{"formula": "MgCu2-type SrAl2", "sg": "Fd-3m", "xc": "PBEsol", "electronic DOS in a window of about ±0.4 eV centered on the Fermi energy [states/eV per atom]": 0.504}
{"formula": "Ag₂Cu₂Al", "sg": "I4mm", "case": "neutral copper monovacancy (8-fold site), supercell size: 25 atoms", "xc": "LDA", "electronic DOS in a window of about ±0.4 eV centered on the Fermi energy [states/eV per atom]": 0.271}
{"formula": "stannite-type Cu₂FeSnSe₄", "case": "neutral tin monovacancy, supercell size: 32 atoms", "xc": "r2SCAN", "electronic DOS in a window of about ±0.4 eV centered on the Fermi energy [states/eV per atom]": 0.443, "spin polarization P close to the Fermi level [%]": 26.56, "largest single-site spin moment (m_max) [μ_B]": 3.406}
{"formula": "Zr2Ti3N5", "sg": "I4/mmm", "case": "C substituting for N (next to 1 Ti and 5 Zr), 10% C", "xc": "LDA", "electronic DOS in a window of about ±0.4 eV centered on the Fermi energy [states/eV per atom]": 0.405}